{"formula": "orthorhombic V12RhPt3", "sg": "Pmmm", "xc": "r2SCAN", "average Bader volume per V atom [Å³]": 10.9, "average Bader volume per Rh atom [Å³]": 20.6, "average Bader volume per Pt atom [Å³]": 22.5}
{"formula": "orthorhombic ScFe5Al7", "sg": "Imm2", "xc": "r2SCAN", "average Bader volume per Sc atom [Å³]": 11.4, "average Bader volume per Fe atom [Å³]": 18.9, "average Bader volume per Al atom [Å³]": 11.0}